Calculated properties

With PBEsol+SOC, we obtain for Al5CoNi2Ru2 [P4/mmm, tetragonal] a largest on-site spin moment of 0.441 μ_B and a maximum magnitude of the site-projected orbital moment of 0.020 μ_B.
Calculations on Sc3AuIn2 [P4/mmm] with optB88-vdW yield a density of electronic states g(E) within roughly 0.4 eV on either side of the Fermi level of 0.908 states/eV per atom.